Calculated properties

crystal & symmetry & system & method & remark & result \\
\hline
Ir3Fe3Pd & Cmcm & at 6 GPa & DFT (r2SCAN) & - & longest distance from Pd to its first shell of neighbours 2.724 Å; change in volume -2.749 % \\
Nb$_4$Pd$_4$Si$_3$Ge & No. 6 & -2.4% strain applied along the [010] axis & DFT (r2SCAN) & - & longest distance from Pd to its first shell of neighbours 3.174 Å; mean transverse strain 1.018 % \\
CaCePd2As2 & Pmma & [001] axis strained uniaxially by -2.4% & DFT (PBEsol) & - & longest distance from Pd to its first shell of neighbours 2.482 Å; mean transverse strain 1.035 % \\
Pt$_5$PdS$_{12}$ & No. 12 & +1.6% strain applied along the [100] axis & r²SCAN+D3(BJ) & - & longest distance from Pd to its first shell of neighbours 2.402 Å; mean transverse strain -0.588 % \\
PdNiGe$_2$ & No. 11 & 12 GPa & DFT (r2SCAN) & - & longest distance from Pd to its first shell of neighbours 2.847 Å; change in volume -6.796 % \\
Pd3TaTeSe7 & Pm & +2.4% uniaxial strain along [001], other dimensions held & r²SCAN+D3(BJ) & doubtful & longest distance from Pd to its first shell of neighbours 3.322 Å \\
Co$_3$Pd$_4$Ni & No. 25 & +1% strain applied along the [010] axis & DFT (PBEsol) & - & longest distance from Pd to its first shell of neighbours 2.680 Å; mean transverse strain -0.289 % \\